DFT results

formula, symmetry, case, theory, work function [eV], measured
Co2CrSi, Fm-3m, (331) surface, DFT (r2SCAN), 4.22, -
Na2MgPb, Cmcm, (100) surface, DFT (r2SCAN), 2.90, -
Ni9Ge, P4/m, (121) slab, DFT (r2SCAN), 4.89, -
Ti2MnNiSi2, Pmn2_1, (110) slab, r2SCAN+rVV10, 4.15, -
Y12Fe2Ru3Pb, Immm, (100) slab, DFT (r2SCAN), 2.90, -
Th2Se3, Pnma, (102) slab, DFT (r2SCAN), 3.81, -
Mn2Fe2GaGe, P3m1, (11-20) slab, DFT (r2SCAN), 4.51, -
Nb4BN2, Cmcm, (012) slab, DFT (r2SCAN), 4.13, -
TaVPt6, P4/mmm, (112) slab, DFT (r2SCAN), 5.14, -
VZn2, P6/mmm, (10-11) slab, r2SCAN+D4, 4.38, -
Sb, Imma, (010) surface, r2SCAN+D4, 4.21, "Sb (rhombohedral, R-3m): work function 4.6 eV"
NbCr2C2, R-3m, (01-15) slab, DFT (r2SCAN), 4.10, -
NbV2Ga, P4_2/mmc, (111) slab, DFT (r2SCAN), 3.92, -
CrAs, P4/nmm, (110) slab, DFT (r2SCAN), 4.77, -
MoMnC, P21/c, (011) surface, DFT-PBEsol, 4.42, -
BaIn2Pb2Sb2, R-3m, (01-18) surface, DFT (r2SCAN), 3.42, -